Calculations on Mg4Pt2InSi (space group P-6m2) with DFT-r2SCAN yield a Bader partial charge averaged over Mg sites of 1.55 e, a Bader partial charge averaged over Pt sites of -2.99 e, a Bader partial charge averaged over In sites of 0.01 e and a Bader partial charge averaged over Si sites of -0.25 e.

With DFT-r2SCAN, we obtain for Ag3ZnAl6 (space group P-3m1) an enthalpy of formation of 0.01 eV atom⁻¹.

Calculations on spinel CdSc2S4 with DFT-r2SCAN yield a Bader partial charge averaged over Cd sites of 1.00 e, a Bader partial charge averaged over Sc sites of 1.90 e and a Bader partial charge averaged over S sites of -1.20 e.

With DFT-r2SCAN, we obtain for HoMn12 (space group I-4m2) a ħω_p of 1.23 eV, a v_F,rms of 1.74 ×10⁵ m/s, a ρ_0 × λ of 60.6 ×10⁻¹⁶ Ω m², a minimum plasma frequency of 0.80 eV, an ω_p,max of 1.80 eV and a resistivity × MFP along the best axis of 28.6 ×10⁻¹⁶ Ω m².

Calculations on TiWMoMn (space group F-43m) with DFT-r2SCAN yield a Bader partial charge averaged over Ti sites of 1.25 e, a Bader partial charge averaged over W sites of -0.40 e, a Bader partial charge averaged over Mo sites of -0.48 e and a Bader partial charge averaged over Mn sites of -0.36 e.

Calculations on Ca2AgGa3 (space group Cm) with DFT-r2SCAN yield an imaginary part of the dielectric constant due to interband transitions at 0.5 eV of 24, an imaginary part of the dielectric constant due to interband transitions at 0.75 eV of 28, an imaginary part of the dielectric constant due to interband transitions at 1 eV of 28, an imaginary part of the dielectric constant due to interband transitions at 1.25 eV of 21, an imaginary part of the dielectric constant due to interband transitions at 1.5 eV of 25 and an imaginary part of the dielectric constant due to interband transitions at 2 eV of 23.

Calculations on CaAg4Al8Si (space group P4mm) with DFT-r2SCAN yield a mean atomic volume of 18.8 A^3/atom.

Calculations on Ti4NbNi5Sn5 (space group R3m) with DFT-r2SCAN yield a ħω_p of 1.68 eV, a v_F,rms of 2.48 ×10⁵ m/s, a ρ_0 × λ of 43.9 ×10⁻¹⁶ Ω m², a minimum plasma frequency of 1.03 eV, an ω_p,max of 1.92 eV and a resistivity × MFP along the best axis of 33.8 ×10⁻¹⁶ Ω m².